Computed values

| compound | symmetry | system | functional | remark | result |
|---|---|---|---|---|---|
| GeNb2O6 | Cc | W on Nb's site, site 4a at 0.33 0.26 0.02 | DD-RSH-CAM | further charges may be stable | donor level (+/0) above Ev 2.09 eV; donor level (+/0) below Ec 0.99 eV |
| CdGaSbS | R3m | Li on Cd's site | DD-RSH-CAM | - | acceptor level (0/-) above Ev 0.03 eV; acceptor level (0/-) below Ec 0.99 eV |
| monoclinic RhSbAs | P21/c | Sn_As | DFT-HSE06 | - | acceptor level (0/-) above Ev 0.00 eV; acceptor level (0/-) below Ec 0.59 eV |
| 4H-carborundum | - | nearest-neighbor As_Si–Sc_Si pair | DFT-HSE06 | - | donor level (+/0) above Ev 0.20 eV; donor level (+/0) below Ec 2.94 eV |
| monoclinic Sr2In2O5 | C2/m | In_Sr | DFT-HSE06 | further charges may be stable | donor level (+/0) above Ev 3.01 eV; donor level (+/0) below Ec 0.02 eV |
| tetragonal barium yttrium tantalate | I4/m | V_Ta | r2SCAN with HSE06 band edges | further charges may be stable | transition level (3+/-) above Ev 1.68 eV; transition level (3+/-) below Ec 3.38 eV; transition level (-/5-) above Ev 2.11 eV; transition level (-/5-) below Ec 2.95 eV |
| orthorhombic K3ErSi3O8(OH)2 | Pnma | K_Er | DFT-HSE06 | further charges may be stable; 4f levels left out | double acceptor level (-/2-) above Ev 1.83 eV; double acceptor level (-/2-) below Ec 4.71 eV |
| orthorhombic La2NBr2F | Ibam | Zr_La | DFT-HSE06 | further charges may be stable | donor level (+/0) above Ev 3.22 eV; donor level (+/0) below Ec 0.55 eV |
| orthorhombic Ag8GeS6 | Pna21 | H_i | DFT-HSE06 | - | donor level (+/0) above Ev 1.52 eV; donor level (+/0) below Ec 0.01 eV |
| monoclinic Bi6HfO8(PO4)2 | C2 | Sn_Bi, 4c (0.01, 0, 0.35) | DFT-HSE06 | further charges may be stable | transition level (+/-) above Ev 2.06 eV; transition level (+/-) below Ec 2.05 eV |
| orthorhombic MgCuP | Pnma | Li_Mg | r2SCAN with HSE06 band edges | - | acceptor level (0/-) above Ev 0.01 eV; acceptor level (0/-) below Ec 0.48 eV |
| orthorhombic Mg2InSbN4 | Pmn21 | C_N, 2a position with (x, y, z) = (0, 0.35, 0.1) | DFT-HSE06 | - | triple donor level (3+/2+) above Ev 1.07 eV; triple donor level (3+/2+) below Ec 1.18 eV; acceptor level (0/-) above Ev 1.75 eV; acceptor level (0/-) below Ec 0.49 eV |